scalar-relativistic r2SCAN run on single gas-phase pair of neutral C and Ag atoms, lowest electronic state identified finished: highest occupied orbital energy (0.15 Å apart) = -6.00 eV, highest occupied orbital energy (0.2 Å apart) = -5.44 eV, highest occupied orbital energy (0.25 Å apart) = -5.50 eV, highest occupied orbital energy (0.3 Å apart) = -5.49 eV, highest occupied orbital energy (0.35 Å apart) = -5.15 eV, highest occupied orbital energy (0.4 Å apart) = -4.86 eV
r2SCAN-D4//ωB97X-D3(BJ) run on encounter complex in the gas-phase protolytic reaction of BCl3 with HN(CH3)2 yielding BCl2N(CH3)2 and HCl, singlet state (remark: not checked against measurements) finished: enthalpy at 298 K relative to the separated reactants = -127.9 kJ/mol
HSE06-D3(BJ)//r2SCAN+rVV10 run on amorphous Si3N4 film surface with NH2 and NH site densities of 4.3 and 4.3 nm⁻², respectively, reaction C2F3O2* + H2O → CF3COOH + OH* at a full inhibitor layer of CF3COOH (bound by CF3COOH + NH2* → C2O2F3* + NH3; 3.4 per nm²), supercell area of 1.16 nm² (remark: r2SCAN+rVV10 missed its lab check on layers' densities and losses; a higher saddle may lie on the way; its edge-sharing tetrahedra may be unusually reactive; one patch of a glass that a learned potential made; the slab has a lower form) finished: activation barrier (from the adsorbed state) = 0.88 eV, transition-state energy (relative to the separated reactants) = 0.31 eV
HSE06 ΔSCF on r2SCAN+rVV10 geometries run on bare amorphous InGaZnO4, surface O atom (bonded to Ga, and to C of the adsorbate; 0.1 Å above the adsorbate-free surface's top heavy atom) beside intact adsorbed hexafluorobutadiene, coverage 0.86 per nm² (remark: its lab check passed, but had no case like this; one small patch, and a learned potential made the glass; a bond of the surface opens) finished: core-level O 1s binding energy (from the vacuum level of the adsorbate-free surface, calibrated to one measured line) = 537.85 eV, core-level O 1s binding-energy shift (relative to the substrate's own line) = 1.80 eV